LAK on r2SCAN geometries gives an O atom (bonded to 1 In, 1 Ga and 2 Zn; 2.89 Å from the defect) at an O vacancy holding one H (charge -1; as H on metal; the missing O was bonded to 1 Ga and 2 Zn; nearest metals Ga at 1.8 Å, Zn at 2.0 Å, Zn at 2.7 Å, Ga at 3.0 Å and Ga at 3.3 Å) in non-crystalline InGaZnO₄ formed by cooling at 3 kelvin per picosecond (remark: such values missed their lab check; a learned potential made the glass; metals trap two of the electrons, and in HSE06 such forms are almost never as stable as charge +1; includes a lasting rearrangement of the glass) a quadrupole coupling C_Q of ¹⁷O of -2.27 MHz.
LAK ΔSCF on r2SCAN geometries gives a random atom in amorphous oxide with a metal composition of In:Ga:Zn = 10:1:1 (without defects) (remark: not checked against measurements; a learned potential made the glass) a core-level Ga 2p binding-energy shift (relative to its element's mean in the defect-free film, mean over 8 sites) of 0.10 eV, a core-level Ga 2p binding-energy shift (relative to its element's mean in the defect-free film, lowest of 8 sites) of -0.11 eV, a core-level Ga 2p binding-energy shift (relative to its element's mean in the defect-free film, highest of 8 sites) of 0.43 eV, a scatter (1σ) of the core-level Ga 2p binding-energy shift (over 8 sites) of 0.18 eV, a core-level Ga 2p binding-energy shift (relative to its element's mean in the defect-free film, mean over the 4 sites where it's bonded to 4 O) of 0.17 eV and a core-level Ga 2p binding-energy shift (relative to its element's mean in the defect-free film, mean over the 4 sites where it's bonded to 5 O) of 0.02 eV.
binary-encounter-Bethe (BEB) theory on Hartree-Fock orbitals with an ωB97M-V threshold gives gaseous ZrCl3(dmp) (name: trichloro(3-dimethylaminopropyl)zirconium) (remark: not checked against measurements; Hartree-Fock's electronic state may differ from DFT's) a peak total electron-impact ionization cross section of 27.4 Å² and an electron energy at the peak of the ionization cross section of 75 eV.
r2SCAN+rVV10 gives one Na atom on free-standing monolayer 1H-MoS2 with two S vacancies, one in each face and as close as they can be (where it lands) a Bader charge of Na of 0.89 e, a Hirshfeld moment of Na of 0.00 μB, a net spin moment of 1 μB and a shortest Na-Mo distance of 3.30 Å.
harmonic transition-state theory on optB88-vdW//rev-vdW-DF2 predicts that the surface reaction CCHCHCHC_ads → CHCHC_ads + CHC_ads on TaSi₂(101̄2), Si termination (remark: the same calculation in rev-vdW-DF2 missed its lab check on barriers; the surface itself rearranges) has a log10 of the forward rate constant in s⁻¹ (200 °C) of 4.7, a log10 of the forward rate constant in s⁻¹ (300 °C) of 6.1, a log10 of the forward rate constant in s⁻¹ (400 °C) of 7.2 and a log10 of the backward rate constant in s⁻¹ (300 °C, per site at unit coverages) of -0.5.
HSE06 predicts that La2Ni3 [Cmce] (r2SCAN structure, axes a < c < b) has a mean Fermi velocity of 3.59 ×10⁵ m/s.
ωB97M-V//ωB97X-D3(BJ) gives gaseous BCl(OH2) (name: aquachloroboron) (remark: the ion is at best metastable) a change in the anion's energy on relaxing from the neutral's geometry of -0.20 eV.
HSE06 on r2SCAN geometries predicts that a Ga atom (bonded to 4 O; 3.66 Å from the defect) at an O vacancy holding one H (charge +1; as H on metal; the missing O was bonded to 1 In, 1 Ga and 1 Zn; nearest metals Zn at 1.7 Å, In at 2.1 Å, Ga at 2.5 Å, Ga at 3.0 Å and Zn at 3.6 Å) in amorphous In-Ga-Zn oxide (In:Ga:Zn = 2:1:1) (remark: such values missed their lab check; a learned potential made the glass; includes a lasting rearrangement of the glass) has a quadrupole coupling C_Q of ⁷¹Ga of -19.3 MHz.
r2SCAN+rVV10 predicts that Si(nPr)Cl3 adsorbed on β-Si3N4(0001) with 6.0 NH2 and 6.0 NH per nm² (coverage 0.67 × 10¹⁴ cm⁻², molecular state) has a deformation energy of the surface of 0.01 eV, a deformation energy of the adsorbate of 0.00 eV, an interaction energy of the deformed adsorbate and surface of -0.56 eV and a nonlocal dispersion term of the adsorption energy of -0.35 eV.
r2SCAN on HSE06 geometries gives the N-N pair (N_O–N_O) in corundum (Al₂O₃) (charge +1, spin 1/2, about C1 symmetry, nucleus: N with 1 N at 1.42 Å and 3 Al at 1.93 to 2.05 Å, part of the defect and with the most spin) a quadrupole coupling eQVzz/h of ¹⁴N of -5.21 MHz and a net spin on the atom (in its Voronoi cell) of 0.546 electrons.
r2SCAN+rVV10//rev-vdW-DF2 gives CNH₂* → CNH* + H* on Al/Sc-terminated Al₃Sc(111) (remark: not checked against measurements) a reaction energy (each species adsorbed separately) of -0.22 eV.
HSE06 on r2SCAN+rVV10 geometries predicts that the tetragonal (P42/nmc) phase of Hf₀.₅Zr₀.₅O₂ doped with Y on 12.5% of cation sites, with 3.12% of the O sites vacant for charge compensation (εxx = εyy = +2% referred to the polar phase's (111) plane, this phase's own lowest-energy orientation, one SQS realization, Hf₁₄Zr₁₄Y₄O₆₂) (remark: not checked against measurements; the tetragonal cell is distorted, and is tetragonal only on average) has a calculated band gap (counting any defect levels) of 5.4 eV.
RPBE//rev-vdW-DF2 gives the reaction NiCp2* → Ni(cyclo[CCHCHCHCH])(Cp)* + H* on Ni(111) (remark: this method puts whole depositions too far uphill) a reaction energy (each species adsorbed separately) of -1.21 eV.
r2SCAN on r2SCAN+rVV10 geometries gives an O atom (bonded to C and P; one of 3 alike) of gaseous trimethoxyphosphine (P(OMe)3) (molecule in vacuo) a Bader charge of O (ground state) of -1.33 e, a Bader charge of O (with the core hole, counting its charge) of -0.76 e and a range of the initial-state O 1s shifts over the like atoms (highest less lowest) of 0.05 eV.
r2SCAN predicts that a Ga self-interstitial (Gaᵢ) in monoclinic Ga₂O₃ (μ_tot(q = +3) = 0 μB, μ_tot(q = +2) = 1 μB) (remark: one charge is never the lowest (negative U)) has a mass-weighted displacement ΔQ between the charge states (+3/+2) of 2.93 amu^½ Å and a largest displacement of an atom between the charge states (+3/+2) of 0.20 Å.
r2SCAN+rVV10 predicts that MeSH adsorbed on α-cristobalite SiO2(101) with 4.9 single silanols per nm² (coverage 0.61 × 10¹⁴ cm⁻², molecular state) has a shortest hydrogen bond (O-H···S, from the surface's H to the acceptor) of 2.22 Å, a largest change in S-C bond length on adsorption of 0.005 Å, a largest change in S-H bond length on adsorption of 0.003 Å and a largest change in C-H bond length on adsorption of -0.001 Å.